Computed values

Compound	Symmetry	Case	Functional	Remark	Result
Rb2MnBr4	I4/mmm	-	PBEsol+DMFT	-	largest lasting magnetic moment of any d shell in the paramagnetic regime 4.853 μ_B; maximum instantaneous local moment of a d shell 4.868 μ_B
MnPt12In3	P4/mmm	-	PBEsol+DMFT	-	largest lasting magnetic moment of any d shell in the paramagnetic regime 3.910 μ_B; maximum instantaneous local moment of a d shell 4.019 μ_B
MnI4	P-1	-	PBEsol+DMFT	-	largest lasting magnetic moment of any d shell in the paramagnetic regime 3.728 μ_B; maximum instantaneous local moment of a d shell 3.903 μ_B
Fe3ZnSb8	P2/m	Si incorporated on the Sb sublattice (site 2 of 4), 1 of 16 replaced	PBEsol+DMFT	-	largest lasting magnetic moment of any d shell in the paramagnetic regime 0.725 μ_B; maximum instantaneous local moment of a d shell 1.780 μ_B
Ti2Co7	Fmmm	-	PBEsol+DMFT	-	largest lasting magnetic moment of any d shell in the paramagnetic regime 0.538 μ_B; maximum instantaneous local moment of a d shell 1.615 μ_B; mass enhancement factor 1.747
Fe3Co3Pt	I4mm	-	PBEsol+DMFT	doubtful: the cells may differ in a second way, such as a distortion that only some of them made, so their differences needn't come from the stated change	largest lasting magnetic moment of any d shell in the paramagnetic regime 2.517 μ_B; maximum instantaneous local moment of a d shell 2.763 μ_B
MnFeGe	P31m	-	PBEsol+DMFT	-	largest lasting magnetic moment of any d shell in the paramagnetic regime 3.115 μ_B; maximum instantaneous local moment of a d shell 3.358 μ_B
2H-ScCuO2	P63/mmc	Nb incorporated on the Sc sublattice, 1 of 8 replaced	PBEsol+DMFT	-	largest lasting magnetic moment of any d shell in the paramagnetic regime 1.691 μ_B; maximum instantaneous local moment of a d shell 2.022 μ_B
TiCrN2	P-3m1	-	PBEsol+DMFT	not the ground state	largest lasting magnetic moment of any d shell in the paramagnetic regime 2.889 μ_B; maximum instantaneous local moment of a d shell 3.123 μ_B
CrTa2NbC4	R3m	Zr incorporated on the Nb sublattice, 1 of 4 replaced	PBEsol+DMFT	-	largest lasting magnetic moment of any d shell in the paramagnetic regime 1.589 μ_B; maximum instantaneous local moment of a d shell 2.380 μ_B
V5Co8 (10-11)	R-3m	thickness t = 3.9 Å	PBEsol+DMFT	-	largest lasting magnetic moment of any d shell in the paramagnetic regime 0.559 μ_B; maximum instantaneous local moment of a d shell 2.032 μ_B; mass enhancement factor 1.767
IrCo (001)	I41/amd	thickness t = 7.4 Å	PBEsol+DMFT	-	largest lasting magnetic moment of any d shell in the paramagnetic regime 0.948 μ_B; maximum instantaneous local moment of a d shell 1.699 μ_B; mass enhancement factor 1.800
LaVOSe2 (010)	C2/m	thickness t = 3.9 Å	PBEsol+DMFT	-	largest lasting magnetic moment of any d shell in the paramagnetic regime 2.061 μ_B; maximum instantaneous local moment of a d shell 2.427 μ_B
FeRh4	I4/mmm	Ni substituting for Fe, 1 in 5	PBEsol+DMFT	not the ground state	largest lasting magnetic moment of any d shell in the paramagnetic regime 2.437 μ_B; maximum instantaneous local moment of a d shell 2.748 μ_B
RhCo4	P-6m2	Zn incorporated on the Co sublattice (site 4 of 5), 12.5% Zn substitution	PBEsol+DMFT	-	largest lasting magnetic moment of any d shell in the paramagnetic regime 0.907 μ_B; maximum instantaneous local moment of a d shell 1.684 μ_B
V4N3	-	thin (100)-oriented layer, ~8 Å thick, outermost V replaced by Cr	PBEsol+DMFT	-	largest lasting magnetic moment of any d shell in the paramagnetic regime 1.675 μ_B; maximum instantaneous local moment of a d shell 2.569 μ_B; mass enhancement factor 2.038
Ba2Bi2NiTe2O12	R-3	-	PBEsol+DMFT	-	largest lasting magnetic moment of any d shell in the paramagnetic regime 1.865 μ_B; maximum instantaneous local moment of a d shell 1.903 μ_B
PtNi3O6	R3	Pd incorporated on the Ni sublattice (site 3 of 3), 1 of 12 replaced	PBEsol+DMFT	doubtful: the result may have an error that comes from the set-up or the analysis	largest lasting magnetic moment of any d shell in the paramagnetic regime 1.769 μ_B; maximum instantaneous local moment of a d shell 1.852 μ_B
Pd9NiSn2	P4/mmm	Cd incorporated on the Pd sublattice (site 2 of 4), 11.1% Cd substitution	PBEsol+DMFT	doubtful: differences from other cells or methods may come from unequal k-meshes, smearings or other settings	largest lasting magnetic moment of any d shell in the paramagnetic regime 0.849 μ_B
Tl3FeCl5	Fmmm	-	PBEsol+DMFT	-	largest lasting magnetic moment of any d shell in the paramagnetic regime 3.830 μ_B; maximum instantaneous local moment of a d shell 3.854 μ_B
WIr2Co	Amm2	-	PBEsol+DMFT	-	largest lasting magnetic moment of any d shell in the paramagnetic regime 0.314 μ_B; maximum instantaneous local moment of a d shell 1.491 μ_B
β-Sr2SiO4	-	Rh incorporated on the Sr sublattice (17-fold site), 1 of 8 replaced	PBEsol+DMFT	-	largest lasting magnetic moment of any d shell in the paramagnetic regime 2.711 μ_B; maximum instantaneous local moment of a d shell 2.760 μ_B
G-phase Ti6Ni7Al16	-	neutral Ni-site vacancy (site 1 of 2), 29-atom host supercell	PBEsol+DMFT	-	largest lasting magnetic moment of any d shell in the paramagnetic regime 0.178 μ_B; maximum instantaneous local moment of a d shell 1.659 μ_B
MnCo2CuN	P2/m	-	PBEsol+DMFT	-	largest lasting magnetic moment of any d shell in the paramagnetic regime 2.859 μ_B; maximum instantaneous local moment of a d shell 3.189 μ_B
eta-carbide-type Ti4Ni2O	-	Mn incorporated on the Ni sublattice, 1 of 8 replaced	PBEsol+DMFT	-	largest lasting magnetic moment of any d shell in the paramagnetic regime 0.920 μ_B; maximum instantaneous local moment of a d shell 2.306 μ_B
VNbMo2O10	P4mm	-	PBEsol+DMFT	-	largest lasting magnetic moment of any d shell in the paramagnetic regime 0.626 μ_B; maximum instantaneous local moment of a d shell 1.592 μ_B
Ta3NbCo8	P-4m2	Mo incorporated on the Ta sublattice (next to 12 Co and 4 Ta), 1 of 6 replaced	PBEsol+DMFT	-	largest lasting magnetic moment of any d shell in the paramagnetic regime 0.309 μ_B; maximum instantaneous local moment of a d shell 1.804 μ_B
VSn2	P6222	-	PBEsol+DMFT	-	largest lasting magnetic moment of any d shell in the paramagnetic regime 0.935 μ_B; maximum instantaneous local moment of a d shell 2.256 μ_B; mass enhancement factor 1.888
Zn2MnPN4	Fmm2	Ge substituting for P, 1 in 4	PBEsol+DMFT	-	largest lasting magnetic moment of any d shell in the paramagnetic regime 3.981 μ_B; maximum instantaneous local moment of a d shell 4.083 μ_B
IrRhCoNi (11-20)	R3m	thickness t = 3.9 Å	PBEsol+DMFT	-	largest lasting magnetic moment of any d shell in the paramagnetic regime 1.367 μ_B; maximum instantaneous local moment of a d shell 1.812 μ_B; mass enhancement factor 2.810
TiNbSi2As2	P4mm	vanadium incorporated on the Ti sublattice, 1 of 4 replaced	PBEsol+DMFT	-	largest lasting magnetic moment of any d shell in the paramagnetic regime 0.124 μ_B; maximum instantaneous local moment of a d shell 1.829 μ_B
Ni4AuS8	F-43m	-	PBEsol+DMFT	-	largest lasting magnetic moment of any d shell in the paramagnetic regime 0.117 μ_B; maximum instantaneous local moment of a d shell 1.126 μ_B